Calculated properties

MgZn7Se8 (F-43m), Sr on Zn's site, an ordered alloy, on the 4b site with 4 Se neighbours at a mean 2.47 Å by HSE06 → shortest Sr–Se bond length, q = 0 2.84 Å, off-center displacement of Sr (charge state 0) 0.03 Å